crystal & system & method & remark & core-level Te 3d binding-energy shift (relative to Te on As's site at charge +1) [eV] & initial-state part of the Te 3d shift (relative to Te on As's site at charge +1) [eV] & final-state (screening) part of the Te 3d shift (relative to Te on As's site at charge +1) [eV] \\
\hline
cubic GaAs & Ga–Te complex ($\mathrm{Ga_{As}}$–$\mathrm{Te_{As}}$), charge -1, atom: Te with 4 Ga at 2.64 to 2.74 Å, part of the defect & r2SCAN ΔSCF & such values missed their lab check, which had only other elements; one k-point can split like atoms by about 0.3 eV & -0.57 & -0.56 & -0.01 \\